Calculated properties

| Formula | Symmetry | System | Theory | Remark | Result | observed |
|---|---|---|---|---|---|---|
| ordered GaSe0.375S0.625 | P3m1, #156 | - | HSE06+D3 | - | unit-cell edge length a 3.649 Å; unit-cell edge length c 32.16 Å | - |
| B3N2P | C222, #21 | - | DFT-r2SCAN | - | unit-cell edge length a 3.964 Å; b lattice parameter 11.84 Å; unit-cell edge length c 3.962 Å | - |
| Sc6AsS5 | C2/m, #12 | Ti_{Sc} center (site 2 of 2), 16.7% Ti | DFT-r2SCAN | - | unit-cell edge length a 6.381 Å; b lattice parameter 11.12 Å; unit-cell edge length c 6.379 Å; avg. dopant–NN distance (6 neighbors) 2.596 Å; atomic volume change ΔΩ/Ω0 -1.868 % | - |
| Cd2OSe | Pnma, #62 | - | DFT-r2SCAN | - | unit-cell edge length a 6.101 Å; b lattice parameter 3.807 Å; unit-cell edge length c 14.00 Å; mass per unit volume 6.532 g/cm^3; mean distance to the closest neighbouring atom 2.304 Å; separation of the closest pair of atoms 2.146 Å | - |
| 2H-BaNiO3 | P63/mmc | Re substituting for Ni, 1 in 6 | DFT-r2SCAN | - | unit-cell edge length a 5.689 Å; unit-cell edge length c 4.860 Å; atomic volume change ΔΩ/Ω0 3.138 % | - |
| Cs2AgVS4 | Fddd, #70 | Sn_{V} center, 25% Sn | DFT-PBEsol | - | unit-cell edge length a 5.863 Å; b lattice parameter 13.82 Å; unit-cell edge length c 24.08 Å; avg. dopant–NN distance (4 neighbors) 2.400 Å; atomic volume change ΔΩ/Ω0 2.012 % | - |
| YScIn2N4 | P4mm | Si substituting for In (site 1 of 2), 1 in 8 | DFT-r2SCAN | - | unit-cell edge length a 3.313 Å; unit-cell edge length c 9.267 Å; avg. dopant–NN distance (6 neighbors) 2.135 Å; atomic volume change ΔΩ/Ω0 -1.304 % | - |
| CaH2O2-II | - | - | DFT-HSE06 | - | unit-cell edge length a 5.489 Å; b lattice parameter 6.080 Å; unit-cell edge length c 6.029 Å | - |
| Nb5Te | C2/m, #12 | Se_{Te} center, 1 in 4 | DFT-r2SCAN | - | unit-cell edge length a 4.569 Å; b lattice parameter 13.75 Å; unit-cell edge length c 3.488 Å; avg. dopant–NN distance (14 neighbors) 3.054 Å; atomic volume change ΔΩ/Ω0 -1.252 % | - |
| Hf2Zr4CN5 | Pmmm | - | DFT-r2SCAN | - | unit-cell edge length a 3.241 Å; b lattice parameter 4.581 Å; unit-cell edge length c 9.758 Å | - |
| Pd3Ag8 | C2/m, #12 | - | DFT-r2SCAN | - | unit-cell edge length a 9.058 Å; b lattice parameter 4.049 Å; unit-cell edge length c 10.29 Å; mass per unit volume 10.77 g/cm^3; mean distance to the closest neighbouring atom 2.850 Å; lattice parameter β (conventional cell) 105.1 deg | - |
| HfZn3Ga3 | R-3m, #166 | Sn_{Ga} center, 1 in 12 | DFT-r2SCAN | - | unit-cell edge length a 5.537 Å; unit-cell edge length c 14.21 Å; avg. dopant–NN distance (10 neighbors) 2.875 Å; atomic volume change ΔΩ/Ω0 1.399 % | - |
| SnGe3Si | Imm2 | - | DFT-r2SCAN | - | unit-cell edge length a 4.096 Å; b lattice parameter 4.101 Å; unit-cell edge length c 29.11 Å | - |
| gray antimony (Sb) | - | Hf_{Sb} center, 1 in 54 | DFT-r2SCAN | - | unit-cell edge length a 4.342 Å; unit-cell edge length c 11.49 Å; avg. dopant–NN distance (6 neighbors) 2.975 Å; atomic volume change ΔΩ/Ω0 -0.848 % | - |
| Hf2GaC | R3m, #160 | - | DFT-r2SCAN | - | unit-cell edge length a 3.265 Å; unit-cell edge length c 21.14 Å | - |
| Ca2LaCu4Si4 | C2/m, #12 | Mn_{Cu} center (3-fold site), 1 in 12 | DFT-r2SCAN | - | unit-cell edge length a 5.919 Å; b lattice parameter 23.52 Å; unit-cell edge length c 4.152 Å; avg. dopant–NN distance (3 neighbors) 2.426 Å; atomic volume change ΔΩ/Ω0 0.960 % | - |
| Be2SnSiAs4 | I-4 | - | DFT-HSE06 | - | unit-cell edge length a 5.464 Å; unit-cell edge length c 10.96 Å | - |
| Ba4Sr4Ge4AsSe15 | Cm | - | DFT-HSE06 | - | unit-cell edge length a 14.23 Å; b lattice parameter 14.19 Å; unit-cell edge length c 9.473 Å | - |
| YRhSb | F-43m | Lu substituting for Y, 1 in 8 | DFT-r2SCAN | - | unit-cell edge length a 6.511 Å; avg. dopant–NN distance (4 neighbors) 2.789 Å; atomic volume change ΔΩ/Ω0 -0.472 % | - |
| Au4AgCu2Sn5 | P3m1 | - | DFT-r2SCAN | - | unit-cell edge length a 4.250 Å; unit-cell edge length c 16.13 Å | - |
| CdZn2S3 | P31m | - | DFT-r2SCAN | - | unit-cell edge length a 6.787 Å; unit-cell edge length c 6.436 Å | - |
| AgCN4H4 | P-1, #2 | Hg_{Ag} center, 1 in 4 | r2SCAN+D3(BJ) | - | unit-cell edge length a 5.724 Å; b lattice parameter 5.965 Å; unit-cell edge length c 6.361 Å; avg. dopant–NN distance (2 neighbors) 2.511 Å; atomic volume change ΔΩ/Ω0 3.392 % | - |
| YZn3 | - | film, in (001) orientation,, about 10 Å thick | DFT-PBEsol | - | unit-cell edge length a 4.309 Å; b lattice parameter 6.566 Å; mean distance to the closest neighbouring atom 2.603 Å; height difference Δz between the highest and lowest atoms 8.004 Å | - |
| Y2Pt2Sn | P4/mbm, #127 | - | DFT-r2SCAN | - | unit-cell edge length a 7.733 Å; unit-cell edge length c 3.668 Å; mass per unit volume 10.40 g/cm^3; mean distance to the closest neighbouring atom 2.880 Å; separation of the closest pair of atoms 2.825 Å | - |
| YV2Pd9 | P4/mmm, #123 | In_{Pd} center (site 2 of 4), 1 in 18 | DFT-r2SCAN | - | unit-cell edge length a 3.969 Å; unit-cell edge length c 11.98 Å; avg. dopant–NN distance (12 neighbors) 2.834 Å; atomic volume change ΔΩ/Ω0 2.089 % | - |
| NiAs-type titanium(II) selenide | - | - | DFT-r2SCAN | - | unit-cell edge length a 3.427 Å; unit-cell edge length c 6.746 Å | a = 3.56, c = 6.22 Å (NiAs type (B8)) |
| MgGaAlSe3Te | P1 | - | DFT-r2SCAN | - | unit-cell edge length a 5.835 Å; b lattice parameter 5.948 Å; unit-cell edge length c 6.806 Å | - |
| Au2Sn3 | R-3c, #167 | Pt_{Au} center, 1 in 12 | DFT-r2SCAN | - | unit-cell edge length a 7.259 Å; unit-cell edge length c 16.30 Å; avg. dopant–NN distance (7 neighbors) 2.733 Å; atomic volume change ΔΩ/Ω0 -0.719 % | - |
| Tl2ReCl2Br4 | C2/m, #12 | - | DFT-HSE06 | not the ground state | unit-cell edge length a 12.56 Å; b lattice parameter 7.439 Å; unit-cell edge length c 7.564 Å; mass per unit volume 5.790 g/cm^3; mean distance to the closest neighbouring atom 2.643 Å; lattice parameter β (conventional cell) 126.9 deg | - |
| Bi2Te3-type indium sesquitelluride | - | Au_{In} center, 25% Au | r2SCAN+D3(BJ) | - | unit-cell edge length a 4.234 Å; unit-cell edge length c 28.19 Å; avg. dopant–NN distance (6 neighbors) 2.852 Å; atomic volume change ΔΩ/Ω0 -5.405 % | - |
| Fe13Ge3 | Pm-3m, #221 | Cr_{Fe} center (site 4 of 4), 7.69% Cr | DFT-PBEsol | doubtful | unit-cell edge length a 5.637 Å; avg. dopant–NN distance (8 neighbors) 2.455 Å; atomic volume change ΔΩ/Ω0 0.530 % | - |
| Ni15In4Sn | P4/mmm, #123 | - | DFT-PBEsol | - | unit-cell edge length a 3.682 Å; unit-cell edge length c 18.40 Å | - |